{"compound": "CoIr", "space_group": "R-3m", "system": "1 + 1 superlattice", "method": "GGA-PBE", "remark": "not the ground state", "atomic volume [A^3/atom]": 12.9}
{"compound": "CsRbBr2", "space_group": "P4/mmm", "system": "2 + 2 superlattice", "method": "PET-MAD-S 1.6+D3(BJ) (machine-learned potential)", "atomic volume [A^3/atom]": 36.8}
{"compound": "Ta2Nb2AsP3", "space_group": "Cm", "system": "1 + 1 superlattice", "method": "MACE-MPA-0 (machine-learned potential)", "atomic volume [A^3/atom]": 16.0}
{"compound": "Fe2CoPt3NiRh", "space_group": "Pmm2", "system": "1 + 1 superlattice", "method": "SevenNet-0 (machine-learned potential)", "atomic volume [A^3/atom]": 13.4}